formula; system; theory; mean bond length from V to F [Å]; mean bond length from V to oxo [Å]; mean bond length from V to hydroxide [Å]; number of hydrogen bonds donated to the outer waters; number of hydrogen bonds accepted from the outer waters
VOF(OH)3²⁻ (aq); square pyramidal, doublet; B3LYP-D4/C-PCM with 12 explicit outer waters; 1.941; 1.655; 1.929; 3; 8